Simulation summary

compound; case; theory; remark; result
amorphous In-Ga-Zn-O (In:Ga:Zn = 3:2:1); "12 O atoms (those within 4 Å of the defect) at an O vacancy holding one H (charge +1; as H on metal; the missing O was bonded to 3 In and 1 Ga; nearest metals In at 2.1 Å, In at 2.3 Å, In at 2.3 Å, Ga at 2.4 Å and Ga at 3.7 Å)"; r2SCAN; "not checked against measurements; a learned potential made the glass; without the cell's charged background, about 0.2 eV higher per unit of positive charge"; average initial-state O 1s BE shift vs. the same atoms in the defect-free cell 0.03 eV
amorphous Al2O3 film on amorphous InGaZn4O7; model's 5 O atoms bonded to three Al and one Zn in the amorphous Al2O3 in a stack; PBEsol on HSE06 geometries; "atoms' shifts narrowly missed their lab check; one small model of the interface"; "average initial-state O 1s core-level shift relative to the mean binding energy inside the amorphous Al2O3 0.26 eV; minimum initial-state ΔBE(O 1s) vs. mean line in the a-Al2O3 interior -0.05 eV; highest O 1s core-level BE shift excluding final-state effects, referenced to the mean line inside the amorphous Al2O3 0.55 eV"
amorphous In-Ga-Zn-O (In:Ga:Zn = 1:1:4); "14 O atoms (those within 4 Å of the defect) at an O vacancy holding one H (charge -1; as H on metal; the missing O was bonded to 1 Ga and 2 Zn; nearest metals Zn at 1.4 Å, Ga at 1.8 Å, Zn at 2.0 Å, Zn at 3.4 Å and In at 3.6 Å)"; r2SCAN; "not checked against measurements; a learned potential made the glass; it may ionize in a larger cell; metals trap two of the electrons, and in HSE06 such forms are almost never as stable as charge +1; without the cell's charged background, about 0.2 eV higher per unit of positive charge"; average initial-state O 1s BE shift vs. the same atoms in the defect-free cell -0.15 eV
amorphous In-Ga-Zn-O (In:Ga:Zn = 1:3:6); "12 non-hydroxyl O atoms (those within 4 Å of the defect) at interstitial H (charge +1; as a hydroxyl; nearest metals Ga at 2.4 Å, Zn at 2.6 Å, Zn at 2.6 Å, Ga at 2.8 Å and Zn at 3.1 Å)"; r2SCAN; "not checked against measurements; a learned potential made the glass; without the cell's charged background, about 0.2 eV higher per unit of positive charge"; average initial-state O 1s BE shift vs. the same atoms in the defect-free cell 0.09 eV
amorphous indium-gallium oxide (2:1 In:Ga); "14 O atoms (those within 4 Å of the defect) at an O vacancy holding one H (charge -1; as H on metal; the missing O was bonded to 2 In and 2 Ga; nearest metals In at 1.9 Å, Ga at 2.1 Å, In at 2.2 Å, Ga at 2.3 Å and Ga at 3.4 Å)"; r2SCAN; "not checked against measurements; a learned potential made the glass; it may ionize in a larger cell; metals trap two of the electrons, and in HSE06 such forms are almost never as stable as charge +1; includes a lasting rearrangement of the glass; without the cell's charged background, about 0.2 eV higher per unit of positive charge"; average initial-state O 1s BE shift vs. the same atoms in the defect-free cell -0.03 eV
amorphous indium-gallium oxide (1:5 In:Ga); "14 O atoms (those within 4 Å of the defect) at interstitial H (charge -1; as H on metal; nearest metals Ga at 1.5 Å, Ga at 2.7 Å, Ga at 2.9 Å, In at 3.2 Å and Ga at 3.3 Å)"; r2SCAN; "not checked against measurements; a learned potential made the glass; usually not the lowest form at this charge; includes a lasting rearrangement of the glass; without the cell's charged background, about 0.2 eV higher per unit of positive charge"; average initial-state O 1s BE shift vs. the same atoms in the defect-free cell -0.03 eV
amorphous-phase Ga2O3; "16 O atoms (those within 4 Å of the defect) at an O vacancy holding one H (charge -1; as H on metal; the missing O was bonded to 3 Ga; nearest metals Ga at 1.5 Å, Ga at 1.7 Å, Ga at 2.0 Å, Ga at 3.1 Å and Ga at 3.3 Å)"; r2SCAN; "not checked against measurements; a learned potential made the glass; metals trap two of the electrons; without the cell's charged background, about 0.2 eV higher per unit of positive charge"; average initial-state O 1s BE shift vs. the same atoms in the defect-free cell -0.16 eV
amorphous In-Ga-Zn-O (In:Ga:Zn = 2:1:1); "16 O atoms (those within 4 Å of the defect) at an O vacancy with one H 2.1 Å away (charge -1; as H on metal; the missing O was bonded to 2 Ga and 1 Zn; the metals nearest to the vacant site are Ga at 1.6 Å, Zn at 1.9 Å, Ga at 1.9 Å, Ga at 2.7 Å and Zn at 3.4 Å)"; r2SCAN; "not checked against measurements; a learned potential made the glass; it may ionize in a larger cell; metals trap two of the electrons, and in HSE06 such forms are almost never as stable as charge +1; without the cell's charged background, about 0.2 eV higher per unit of positive charge"; average initial-state O 1s BE shift vs. the same atoms in the defect-free cell 0.05 eV
amorphous gallium-zinc oxide (2:1 Ga:Zn); "15 O atoms (those within 4 Å of the defect) at an O vacancy holding two H (charge 0; as two H on metals; the missing O was bonded to 3 Ga; nearest metals Ga at 1.8 Å, Ga at 2.1 Å, Ga at 2.2 Å, Zn at 3.4 Å and Ga at 3.5 Å)"; r2SCAN; "not checked against measurements; a learned potential made the glass"; average initial-state O 1s BE shift vs. the same atoms in the defect-free cell -0.01 eV
amorphous gallium-zinc oxide (5:1 Ga:Zn); "16 O atoms (those within 4 Å of the defect) at an O vacancy with one H 2.8 Å away (charge -1; as H on metal; the missing O was bonded to 3 Ga; the metals nearest to the vacant site are Ga at 1.5 Å, Ga at 1.6 Å, Ga at 2.3 Å, Ga at 2.9 Å and Ga at 3.1 Å)"; r2SCAN; "not checked against measurements; a learned potential made the glass; metals trap two of the electrons; without the cell's charged background, about 0.2 eV higher per unit of positive charge"; average initial-state O 1s BE shift vs. the same atoms in the defect-free cell -0.12 eV
amorphous In-Zn oxide (In:Zn = 1:3); "12 O atoms (those within 4 Å of the defect) at an O vacancy holding one H (charge -1; as H on metal; the missing O was bonded to 2 In and 2 Zn; nearest metals Zn at 2.1 Å, In at 2.2 Å, In at 2.3 Å, Zn at 2.8 Å and Zn at 3.0 Å)"; r2SCAN; "not checked against measurements; a learned potential made the glass; it may ionize in a larger cell; metals trap two of the electrons, and in HSE06 such forms are almost never as stable as charge +1; without the cell's charged background, about 0.2 eV higher per unit of positive charge"; average initial-state O 1s BE shift vs. the same atoms in the defect-free cell -0.03 eV
amorphous In-Ga-Zn-O (In:Ga:Zn = 1:4:1); "14 O atoms (those within 4 Å of the defect) at an O vacancy holding one H (charge +1; as H on metal; the missing O was bonded to 2 Ga and 1 Zn; nearest metals Ga at 1.9 Å, Ga at 1.9 Å, Zn at 2.3 Å, Zn at 3.6 Å and Zn at 3.7 Å)"; r2SCAN; "not checked against measurements; a learned potential made the glass; without the cell's charged background, about 0.2 eV higher per unit of positive charge"; average initial-state O 1s BE shift vs. the same atoms in the defect-free cell 0.15 eV
amorphous indium-zinc oxide (2:1 In:Zn); "9 O atoms (those within 4 Å of the defect) at interstitial H (charge -1; as H on metal; nearest metals Zn at 1.9 Å, In at 2.0 Å, Zn at 2.1 Å, Zn at 2.8 Å and In at 3.3 Å)"; r2SCAN; "not checked against measurements; a learned potential made the glass; usually not the lowest form at this charge; without the cell's charged background, about 0.2 eV higher per unit of positive charge"; average initial-state O 1s BE shift vs. the same atoms in the defect-free cell -0.19 eV
amorphous In-Ga-Zn-O (In:Ga:Zn = 2:1:3); "16 O atoms (those within 4 Å of the defect) at an O vacancy with one H 2.2 Å away (charge -1; as H on metal; the missing O was bonded to 1 Ga and 2 Zn; the metals nearest to the vacant site are In at 1.6 Å, In at 1.8 Å, Ga at 2.5 Å, Zn at 2.6 Å and Zn at 3.2 Å)"; r2SCAN; "not checked against measurements; a learned potential made the glass; the structure isn't a minimum in HSE06; metals trap two of the electrons, and in HSE06 such forms are almost never as stable as charge +1; includes a lasting rearrangement of the glass; without the cell's charged background, about 0.2 eV higher per unit of positive charge"; average initial-state O 1s BE shift vs. the same atoms in the defect-free cell 0.06 eV
amorphous In-Zn oxide (In:Zn = 1:2); 84 O atoms, defect-free, quenched sample 3; r2SCAN; "not checked against measurements; a learned potential made the glass"; "site-averaged O 1s binding energy shift ΔEB without final-state effects for the 35 atoms with a first coordination shell of 2 In and 2 Zn, relative to the overall O average 0.09 eV; site-averaged O 1s binding energy shift ΔEB without final-state effects for the 8 atoms with a first coordination shell of 3 In and 1 Zn, relative to the overall O average 0.02 eV; initial-state ΔBE(O 1s), avg. of the 3 atoms bonded to 4 In vs. avg. of all O -0.03 eV; site-averaged O 1s binding energy shift ΔEB without final-state effects for the 19 atoms with a first coordination shell of 1 In and 3 Zn, relative to the overall O average -0.12 eV; initial-state ΔBE(O 1s), avg. of the 11 atoms bonded to 4 Zn vs. avg. of all O 0.06 eV"
amorphous In-Ga-Zn-O (In:Ga:Zn = 10:1:1); "16 O atoms (those within 4 Å of the defect) at an O vacancy with one H 2.7 Å away (charge -1; as H on metal; the missing O was bonded to 3 In; the metals nearest to the vacant site are Ga at 1.6 Å, In at 2.1 Å, In at 2.1 Å, In at 2.2 Å and In at 3.9 Å)"; r2SCAN; "not checked against measurements; a learned potential made the glass; it may ionize in a larger cell; metals trap two of the electrons, and in HSE06 such forms are almost never as stable as charge +1; without the cell's charged background, about 0.2 eV higher per unit of positive charge"; average initial-state O 1s BE shift vs. the same atoms in the defect-free cell 0.06 eV
amorphous Al2O3 on amorphous InGaZnO4; model's 10 O atoms bonded to four Al in the amorphous Al2O3 in a stack; PBEsol on HSE06 geometries; "atoms' shifts narrowly missed their lab check; one small model of the interface"; "average initial-state O 1s core-level shift relative to the mean binding energy inside the amorphous Al2O3 0.25 eV; minimum initial-state ΔBE(O 1s) vs. mean line in the a-Al2O3 interior -0.13 eV; highest O 1s core-level BE shift excluding final-state effects, referenced to the mean line inside the amorphous Al2O3 1.08 eV"